Experimentally, Zn2CaAs2 (P-3m1) has a density of 5.06 g/cm³ (CaAl2Si2 type, X-ray density, X-ray diffraction). We ran r2SCAN+rVV10 on Zn$_2$CaAs$_2$ in #164 and found that its mass density is 5.19 g/cm3, its signed distance to the hull of all other phases (positive above) is -95 meV atom⁻¹ and its cohesive energy is 3.14 eV per atom.
We ran r2SCAN on Mg$_2$SrO$_3$ in #71 and found that its mass density is 4.18 g/cm3, its signed distance to the hull of all other phases (positive above) is 70 meV atom⁻¹ and its cohesive energy is 5.19 eV per atom.
We ran PBEsol on Zr$_3$HfC$_4$ in #221 and found that its mass density is 8.24 g/cm3, its signed distance to the hull of all other phases (positive above) is 3 meV atom⁻¹ and its Fermi-level density of states is 0.15 per eV per atom.
When BiTeO$_4$ in #9 is calculated with r2SCAN+rVV10, the mass density is 8.05 g/cm3, the signed distance to the hull of all other phases (positive above) is -13 meV atom⁻¹ and the cohesive energy is 4.04 eV per atom.
We ran r2SCAN on Nb$_4$SiC$_2$ in #63 and found that its mass density is 7.37 g/cm3, its signed distance to the hull of all other phases (positive above) is 51 meV atom⁻¹, its cohesive energy is 7.18 eV per atom and its Fermi-level density of states is 0.36 per eV per atom.
We ran r2SCAN on Rh2Cu in P-3m1 and found that its mass density is 11.37 g/cm3, its signed distance to the hull of all other phases (positive above) is 31 meV atom⁻¹, its cohesive energy is 4.89 eV per atom and its Fermi-level density of states is 1.04 per eV per atom.
When BiSnCdAs in #9 is calculated with r2SCAN+rVV10, the mass density is 6.62 g/cm3, the signed distance to the hull of all other phases (positive above) is 55 meV atom⁻¹, the cohesive energy is 2.64 eV per atom and the Fermi-level density of states is 0.00 per eV per atom.
We ran r2SCAN on Sc$_6$AsS$_3$ in #11 and found that its mass density is 3.72 g/cm3, its signed distance to the hull of all other phases (positive above) is 35 meV atom⁻¹, its cohesive energy is 5.16 eV per atom and its Fermi-level density of states is 0.57 per eV per atom.